Computed values

At the r²SCAN+rVV10 level, O-covered Ir(111) at a coverage of 23.6 O atoms/nm², starting from the clean surface (surface unit cell of 0.76 nm²) (remark: a rebuilt layer, which a real surface needn't reach; from a provisional projection; r2SCAN+rVV10's magnetism here may be an artefact) shows a mean ICOHP of the intact back bonds to Ir before the modification (surface Ir bonded to 1 O of the added atoms) of -1.42 eV and a mean ICOHP of the intact back bonds to Ir after the modification (surface Ir bonded to 1 O of the added atoms) of -1.58 eV.